Calculations on the electron-induced heterolytic cleavage AlH3(PH3) → AlH2(PH3)⁺ + H⁻ in the gas phase with ωB97M-V//ωB97X-D3(BJ) (remark: not checked against measurements) yield a 0 K thermochemical limit for the reaction of 8.69 eV.
Calculations on the dissociative attachment process e + TaO2Cl → Cl + TaO2⁻ in the gas phase with CCSD(T)//ωB97X-D3(BJ) (remark: not checked against measurements) yield a 0 K thermochemical limit for the reaction of 2.13 eV.
With PBE0-D3(BJ)//ωB97X-D3(BJ), we obtain for the gas-phase ion-pair formation e⁻ + InCl3(NMe3) → InCl3⁻ + NMe3⁺ + e⁻ (remark: not checked against measurements) a 0 K thermochemical limit for the reaction of 6.64 eV.
Calculations on the dissociative attachment process e + IrH2Cl2 → H + IrHCl2⁻ in the gas phase with PBE0-D3(BJ)//ωB97X-D3(BJ) (remark: not checked against measurements) yield a 0 K thermochemical limit for the reaction of -0.13 eV.
Calculations on the gas-phase dissociative electron attachment e⁻ + AlF3(SMe2) → AlF2(SMe2)⁻ (as loosely held pieces) + F with B2GP-PLYP-D3(BJ)//ωB97X-D3(BJ) (remark: not checked against measurements) yield a 0 K thermochemical limit for the reaction of 5.68 eV.
With CCSD(T)//ωB97X-D3(BJ), we obtain for dissociative electron attachment to gas-phase ZrF2(OH) yielding F⁻ and ZrF(OH) (remark: not checked against measurements; a ground state's spin is unsure) a 0 K thermochemical limit for the reaction of 3.65 eV.
With ωB97M-V//ωB97X-D3(BJ), we obtain for the gas-phase dissociative ionization e⁻ + TeH(NHMe) → Te(NHMe)⁺ + H + 2 e⁻ (remark: not checked against measurements; a ground state's spin is unsure; spin-contaminated) a 0 K thermochemical limit for the reaction of 10.32 eV.
With PBE0-D3(BJ)//ωB97X-D3(BJ), we obtain for the gas-phase dissociative ionization e⁻ + SnMe3(NHtBu) → SnMe2(NHtBu) + CH3⁺ + 2 e⁻ (remark: not checked against measurements) a 0 K thermochemical limit for the reaction of 12.73 eV.